First-principles data

BAs (F-43m) with 6.25% of the B atoms replaced by C (2.3×10²¹ cm⁻³), periodic array of neutral dopants, at the undoped r2SCAN lattice, no spin-orbit coupling
functional: LAK on r²SCAN geometries
remark: not checked against measurements; the band is ill-defined at some k-points; the Fermi level is uncertain
Fermi energy E_F above the conduction-band minimum (CBM): 0.398 eV

Ti-site Pt in amorphous TiB₂, mean over sites
functional: r²SCAN
remark: not checked against measurements; a learned potential made the glass; sites were chosen for an easy hop of the host's atom
barrier to jump into a neighbouring Ti vacancy: 0.98 eV